According to transition-state theory on r2SCAN+rVV10, the reaction O-H* + Si(nPr)(OMe)3 → O-Si(nPr)(OMe)2* + MeOH (first ligand exchange) on amorphous SiO<sub>2</sub> with 4.1 OH groups per square nanometer (A = 1.45 nm² per surface cell) (remark: this method missed its lab check on barriers; one patch of a glass that a learned potential made) has a log10 of the rate constant of crossing the barrier in s⁻¹ (from the adsorbed state, 100 °C) of -5.9, a log10 of the rate constant of crossing the barrier in s⁻¹ (from the adsorbed state, 200 °C) of -2.0, a log10 of the rate constant of crossing the barrier in s⁻¹ (from the adsorbed state, 300 °C) of 0.5 and a log10 of the rate constant of crossing the barrier in s⁻¹ (from the adsorbed state, 400 °C) of 2.3.

According to transition-state theory on r2SCAN+rVV10, the reaction Si2H5* → SiH2* + SiH3* (decomposition of an adsorbed fragment; the group's SiH3 moves to a surface Si atom that is three or more bonds from its site, and its Si atom bonds to a surface Si atom that is bonded to its site) at neighbouring atoms of two dimers in one row (Si-Si2H5 and Si-H) on otherwise adsorbate-free Si(001)-(2×1) (A = 2.36 nm² per surface cell) (remark: this method missed its lab check on barriers; a bare dimer is flat rather than buckled in some state; a spin crossing wasn't calculated; an unconfirmed saddle) has a log10 of the rate constant of crossing the barrier in s⁻¹ (400 °C) of 7.4, a log10 of the rate constant of crossing the barrier in s⁻¹ (600 °C) of 8.7, a log10 of the rate constant of crossing the barrier in s⁻¹ (800 °C) of 9.4 and a log10 of the rate constant of crossing the barrier in s⁻¹ (1000 °C) of 10.0.

At the transition-state theory on r2SCAN+rVV10 level, the reaction SiCl4(g) → SiCl3* + Cl* (dissociative adsorption) at the two atoms of one dimer (bare Ge and bare Ge) on otherwise H-covered Si(001)-2×1 (2.36 nm² cell) (remark: this method missed its lab check on barriers) shows a log10 of the rate constant of crossing the barrier in s⁻¹ (from the adsorbed state, 800 °C) of 9.5 and a log10 of the rate constant of crossing the barrier in s⁻¹ (from the adsorbed state, 1000 °C) of 9.9.

According to transition-state theory on r2SCAN+rVV10, the reaction TaCl5 → TaCl4* + Cl* (dissociative adsorption) on bare Ru(0001) surface (A = 1.01 nm² per surface cell) (remark: this method missed its lab check on barriers) has a log10 of the rate constant of crossing the barrier in s⁻¹ (from the adsorbed state, 100 °C) of 11.3, a log10 of the rate constant of crossing the barrier in s⁻¹ (from the adsorbed state, 200 °C) of 11.5, a log10 of the rate constant of crossing the barrier in s⁻¹ (from the adsorbed state, 300 °C) of 11.7 and a log10 of the rate constant of crossing the barrier in s⁻¹ (from the adsorbed state, 400 °C) of 11.8.